Calculated properties

formula, space group, method, remark, excess enthalpy over a mechanical mixture of F4̄3m GaN and F4̄3m BN [meV atom⁻¹]
Ga₃BN₄, "P4̄3m, No. 215", DFT-LDA, doubtful: it includes the strain energy of another functional's geometry, 190.7